Calculated properties

α-cristobalite SiO2(101) with 4.9 Q³ silanols/nm², surface O atom (bonded to H and Si, and to Ge of the adsorbate; donating an H bond to O; 0.3 Å below the adsorbate-free surface's top heavy atom) beside intact adsorbed GeH2, coverage 0.61 × 10¹⁴ cm⁻² | HSE06 ΔSCF on r²SCAN+rVV10 geometries (remark: its lab check passed, but had no case like this; at best metastable, as a reacted form is lower) | core-level O 1s binding energy (from the vacuum level of the adsorbate-free surface, calibrated to one measured line): 539.33 eV | core-level O 1s binding-energy shift (relative to the substrate's own line): 1.38 eV